InS (space group P-1)
functional: HSE06+D3
remark: doubtful: it relaxed to a cell whose proportions differ from the given one's by over 8%
calculated electronic band gap: 2.51 eV
expt.: InS (β, orthorhombic, Pnnm): band gap = 2.07 eV (indirect)

Sr3Sn2O7 (space group Cmcm, #63), Rb_{Sr} defect (5-fold site), 1 of 6 replaced
functional: WC
M_tot per cell: 0.994 μB
largest local magnetic moment (spin contribution): 0.137 μB

Zn5Se3Te2 (space group R3m, #160), (11-20) face, film thickness 8.2 Å
functional: SCAN+rVV10
electron affinity (EA): 3.63 eV

ZrPtNiPd3 (space group R3m, #160)
functional: r2SCAN meta-GGA
K0: 199 GPa

LaIrIn2 (space group Cmcm, #63), (001) face, film thickness 4.1 Å
functional: GGA-PBEsol
workfunction: 3.85 eV

MgCu2Zn4 (space group R-3m, #166), (10-11) face, film thickness 10.8 Å
functional: WC
remark: doubtful: it includes the strain energy of another functional's geometry
γ_surf: 1.59 J/m²

W2As3 (space group C2/m, #12), Ir_{W} defect (8-fold site), 1 of 12 replaced
functional: GGA-PBEsol
ΔE_sub: 0.25 eV

TaRh4Al5 (space group P4/mmm, #123), (110) face, film thickness 4.2 Å
functional: optB88-vdW
remark: doubtful: it includes the strain energy of another functional's geometry
γ_surf: 1.95 J/m²

BaCO3 (space group Ama2, #40)
functional: LMBJ
calculated widest band gap in the vicinity of the Fermi level: 6.644 eV
calculated E_gap (HOMO-LUMO): 6.644 eV

LaIrGeN (space group P4/nmm, #129), (100) face, film thickness 12.1 Å
functional: r2SCAN meta-GGA
DOS within ~0.2 eV of EF: 0.269 states/eV per atom

Pd6CuGa5 (space group P2/m), (001) surface, 6.1 Å film
functional: r2SCAN meta-GGA
workfunction: 4.67 eV

In2BiTe (space group Cmcm, #63), (001) face, film thickness 6.1 Å
functional: HSE06 hybrid DFT
remark: doubtful: it includes the strain energy of another functional's geometry
γ_surf: 0.14 J/m²

InSb-IV (space group Cmcm, #63), (110) face, film thickness 8.7 Å
functional: GGA-PBEsol
remark: doubtful: the cells may differ in a second way, such as a distortion that only some of them made, so their differences needn't come from the stated change
γ_surf: 0.58 J/m²

CsLiMnTe2 (space group I-4m2, #119), Li_{i} (q = 0) defect, 45-atom cell, μi = μi(pure element)
functional: AM05
remark: not the ground state; doubtful: it includes the strain energy of another functional's geometry
formation energy: -0.08 eV

Pb5CdS3Se3 (space group Pmm2, #25)
functional: r2SCAN meta-GGA
length of lattice vector a: 4.221 Å
lattice parameter b: 6.024 Å
lattice parameter c: 12.71 Å

CaCu2Sb2O4Se2 (space group P-1, #2)
functional: r2SCAN+D3(BJ)
DOS within ~0.4 eV of EF: 0.343 states/eV per atom

Nb2Co3Cu (space group Ama2, #40), (010) face, film thickness 4.1 Å
functional: HSE06 hybrid DFT
DOS within ~0.2 eV of EF: 0.395 states/eV per atom
spin polarization ratio near the Fermi energy: -5.21 %
largest local magnetic moment (spin contribution): 2.075 μB

CaZnSn (space group P63mc), (10-10) surface, 4.0 Å film
functional: r2SCAN meta-GGA
γ_surf: 0.94 J/m²

MgSb2F8 (space group C2/m, #12)
functional: r2SCAN+D3(BJ)
remark: doubtful
hole effective mass mh* harmonically averaged over directions: 3.159 mₑ

Pd2AuCuSn4, (10-10)-cut slab, roughly 11 Å in thickness, outermost Sn sites occupied by Pb
functional: HSE06 hybrid DFT
calculated electronic band gap: 0.00 eV

double perovskite Sr2AlTaO6 (space group Fm-3m, #225), Ga_{Al} defect, 1 of 4 replaced
functional: r2SCAN meta-GGA
length of lattice vector a: 7.814 Å
⟨d⟩ from the doped site to its 6 NNs: 1.951 Å
relative change in mean atomic volume: 1.056 %

L12 NbRu3, Cr_{Nb} defect, 1 of 8 replaced
functional: HSE06 hybrid DFT
remark: doubtful
ΔE_sub: 2.57 eV

AgAlTe2 (space group I-42d), B substituting for Al, 1 in 8
functional: GW (G0W0 from r2SCAN)
calculated widest band gap in the vicinity of the Fermi level: 1.949 eV
calculated E_gap (HOMO-LUMO): 1.949 eV
expt.: undoped AgAlTe2 (chalcopyrite, I-42d): band gap = 2.27 eV (300 K)

Cs2SnHg2Te4 (space group C2/m, #12)
functional: GGA-PBEsol
lowest optical phonon frequency at Γ (imaginary shown as negative): 28.58 1/cm